{"formula": "CaRh3O4", "sg": "Pm-3n, no. 223", "xc": "PBEsol+DMFT", "largest lasting magnetic moment of any d shell in the paramagnetic regime [μ_B]": 0.203, "largest instantaneous d-shell magnetic moment [μ_B]": 1.201}